First-principles data

AgGaS₂ (AGS) (space group I4̄2d), lattice parameters set to AgInS₂ values
functional: HSE06@PBE
calculated band gap: 1.71 eV
experimental value: unstrained AgGaS2 (chalcopyrite, I-42d): band gap = 2.64 eV

AlB2-type yttrium diboride
functional: DFT (LDA)
calculated band gap: 0.00 eV
experimental value: band gap = 0 eV (metallic, no gap)